First-principles data

We ran PBE on InGa2AlSb4 (Pm) and found that its mean distance d_avg of the 4 nearest atoms from the Sb site is 2.737 Å.
We ran MS2 on cubic K3Bi (Fm-3m) and found that its electron band mass is 0.08 m₀.